* vanadium tin sulfide VSnS4 in No. 65: r2SCAN density of states N(E) averaged over approximately EF ± 0.2 eV 0.301 states/eV per atom, spin polarization P close to the Fermi level 74.35 %, maximum spin magnetic moment on a single atom 1.420 Bohr magnetons
* L12 TiRh3: PBE density of states N(E) averaged over approximately EF ± 0.2 eV 0.861 states/eV per atom, average Fermi velocity 4.245 10⁵ m/s
* Pt2GeSi in No. 123, pressurized to 8 GPa: PBEsol density of states N(E) averaged over approximately EF ± 0.2 eV 0.479 states/eV per atom, average Fermi velocity 6.632 10⁵ m/s
* hcp titanium, ε_biax = -0.8% in the (0001) plane: vdW-DF-C09 density of states N(E) averaged over approximately EF ± 0.2 eV 1.038 states/eV per atom, average Fermi velocity 2.811 10⁵ m/s, strain-induced change in total energy 1.518 meV atom⁻¹, ⟨σ∥⟩ (tension positive) -1.838 GPa